Computed values

With r2SCAN meta-GGA, we obtain for CaHg(SO4)2 (space group P-3m1) an enthalpy of formation of -1.68 eV/atom.
Calculations on MnV2(PO4)3 (space group C2/c) with r2SCAN+U yield an enthalpy of formation of -2.50 eV/atom.
With r2SCAN meta-GGA, we obtain for Ti2Nb4Ge5 (space group Ibam) an enthalpy of formation of -0.57 eV/atom.
Calculations on In2SiSe3 (space group P-1) with r2SCAN+rVV10 yield an enthalpy of formation of -0.43 eV/atom.
Calculations on ordered Rb0.5K0.5H (space group R-3m) with r2SCAN meta-GGA yield an enthalpy of formation of -0.27 eV/atom.
Calculations on C4H4FN3O (space group P21/c) with r2SCAN+rVV10 yield an enthalpy of formation of -0.43 eV/atom.
Calculations on C14H8AgN3O3 (space group P-1) with r2SCAN+rVV10 yield an enthalpy of formation of 0.12 eV/atom.
Calculations on ScPd14Au (space group P4/mmm) with r2SCAN meta-GGA yield an enthalpy of formation of -0.24 eV/atom.
With r2SCAN meta-GGA, we obtain for ScNi4Ga2 (space group Fmmm) an enthalpy of formation of -0.40 eV/atom.
With r2SCAN meta-GGA, we obtain for SrYON (space group Pbcm) an enthalpy of formation of -2.34 eV/atom.
Calculations on C8H12CuN6O6 (space group P-1) with r2SCAN+rVV10 yield an enthalpy of formation of -0.26 eV/atom.
With r2SCAN meta-GGA, we obtain for Li3U2HfS6 (space group C2/m) an enthalpy of formation of -1.71 eV/atom.
Calculations on Tl2CdCoF6 (space group R-3m) with r2SCAN+U yield an enthalpy of formation of -2.25 eV/atom.
With r2SCAN+U, we obtain for CaMo2O2(PO4)2 (space group C2/c) an enthalpy of formation of -2.54 eV/atom.
With r2SCAN meta-GGA, we obtain for Ca2Cu4Si3P (space group P4mm) an enthalpy of formation of -0.52 eV/atom.
With r2SCAN meta-GGA, we obtain for PaNp2S3 (space group C2/m) an enthalpy of formation of -1.96 eV/atom.
With r2SCAN+rVV10, we obtain for Cs2BiTe3 (space group Cmcm) an enthalpy of formation of -0.77 eV/atom.
With r2SCAN meta-GGA, we obtain for Sr5Au6 (space group Cmmm) an enthalpy of formation of -0.81 eV/atom.
Calculations on Ag5(AsO4)Se (space group P4/nmm) with r2SCAN meta-GGA yield an enthalpy of formation of -0.62 eV/atom.
With r2SCAN+U, we obtain for Mg14CoCrO16 (space group Pmmm) an enthalpy of formation of -2.85 eV/atom.
With r2SCAN meta-GGA, we obtain for AuSb2Se (space group Pmmm) an enthalpy of formation of -0.05 eV/atom.
With r2SCAN meta-GGA, we obtain for PdRhIrS4 (space group Imma) an enthalpy of formation of -0.49 eV/atom.
With r2SCAN meta-GGA, we obtain for ordered Ta0.5Nb0.5C (space group R3m) an enthalpy of formation of -0.61 eV/atom.
With r2SCAN meta-GGA, we obtain for Ba3Pd7B2 (space group R-3m) an enthalpy of formation of -0.54 eV/atom.